compound, system, functional, remark, result
HNMe2 adsorbed on β-Si3N4(0001) with 6.0 NH2 and 6.0 NH per nm², "intact molecule, surface coverage 0.67 nm^-2", HSE06-D3//r2SCAN+rVV10, not checked against measurements, adsorption energy E_ads (negative = exothermic) -0.41 eV
CH₃I on Al-terminated θ-CuAl₂(001), -, RPBE//rev-vdW-DF2, the same calculation in rev-vdW-DF2 missed its lab check, "E_ads (negative if bound) -0.09 eV; formation energy E_f with respect to gaseous CH₄, HI and H₂ 0.64 eV"
Al(Me-amd)Cl₂ on the Al/Ni-terminated NiAl(110) surface, "Me-amd: N,N'-dimethylacetamidinate", r2SCAN+rVV10//rev-vdW-DF2, the same calculation in rev-vdW-DF2 missed its lab check, "E_ads (negative if bound) -1.66 eV; formation energy referenced to solid Al and gas-phase CH₄, NH₃, HCl and H₂ -0.26 eV"
"NH₃ on Ge(100)-(2×1) where every dimer carries one SH on one atom and one H on the other, the SH always on the same side of the row", "intact molecule, surface coverage 0.78 nm^-2", ωB97M-V//r2SCAN+rVV10, not checked against measurements, adsorption energy E_ads (negative = exothermic) -0.34 eV
GeH₄ on the siloxane-terminated α-quartz SiO₂(0001) surface, "intact molecule, surface coverage 0.70 nm^-2", HSE06-D3//r2SCAN+rVV10, not checked against measurements, adsorption energy E_ads (negative = exothermic) -0.25 eV
adsorbed Al(acac)(CH₃)₂ on ruthenium (101̄5), acac: acetylacetonate, optB88-vdW//rev-vdW-DF2, "the same calculation in rev-vdW-DF2 missed its lab check; some starts fell apart, so it may be short-lived", "E_ads (negative if bound) -2.70 eV; reaction energy to form it from solid aluminum and gaseous CH₄, H₂O and H₂ 1.61 eV"
AlMe2Cl adsorbed on bare anatase TiO2(101), "intact molecule, surface coverage 0.86 nm^-2", RPA@PBEsol//r2SCAN+rVV10, "not checked against measurements; counts from the monomer, though the vapour can be largely dimers", adsorption energy E_ads (negative = exothermic) -1.81 eV
"MoCl5 adsorbed on Si(111), with one CH3 on each top Si atom", "coverage 0.87 per nm², intact", RPBE-D3//r2SCAN+rVV10, "not checked against measurements; the gap nearly closes, so it's sensitive to the cell and method", adsorption energy E_ads (negative = exothermic) -0.82 eV
SiH₂Cl₂ adsorbed on the Si-terminated CoSi₂(111) surface, -, rev-vdW-DF2, this method missed its lab check, "E_ads (negative if bound) -0.35 eV; formation energy E_f with respect to gaseous HCl, SiH₄ and H₂ -1.94 eV"
cyclo[CH2CH2CH2CH2CH2] adsorbed on Co/Si-terminated CoSi(100), -, rev-vdW-DF2, this method missed its lab check, E_ads (negative if bound) -0.63 eV; ΔE_form (ref. CH₄(g) and H₂(g)) 2.83 eV
"WCl₅ adsorbed on the clean NiSi(010) surface, indexed in the Pnma setting with b shortest", "intact molecule, surface coverage 0.89 nm^-2", rev-vdW-DF2, "not checked against measurements; may include a relaxation of the slab itself; the thin slab distorts; the surface is metastable, as it has a lower form; at best metastable, as a reacted form is lower in r2SCAN+rVV10", adsorption energy E_ads (negative = exothermic) -3.13 eV
adsorbed H₂ on an unsupported MoS₂ monolayer, "intact molecule, surface coverage 0.72 nm^-2", rev-vdW-DF2//r2SCAN+rVV10, not checked against measurements, adsorption energy E_ads (negative = exothermic) -0.04 eV